{"compound": "Sc6TeO12", "space_group": "No. 148", "system": "Sc-site In, substitution level 1/12", "method": "PBEsol", "computed widest band gap in the vicinity of the Fermi level [eV]": 3.348, "computed gap between the highest occupied and lowest unoccupied levels [eV]": 3.348}
{"compound": "CaZnAsH", "space_group": "R-3m", "system": "(11-20) surface, 10.2 Å film", "method": "HISS", "remark": "doubtful: it includes the strain energy of another functional's geometry", "γ_surf [J m⁻²]": 0.72}